Simulation summary

With HISS, we obtain for N_O near the a-Al2O3/a-InGa3Zn2O8 interface (2.5 Å into the amorphous InGa3Zn2O8 from interface 1, at a site bonded to 2 Ga + 2 Zn) (remark: one site in one model; shallow levels aren't counted; includes a wider rearrangement of the stack; a more oxidized form may be more stable) a stable charge with the Fermi level at the VBM of amorphous InGa3Zn2O8 of 5 e and a stable charge with the Fermi level at the CBM of amorphous InGa3Zn2O8 of -1 e.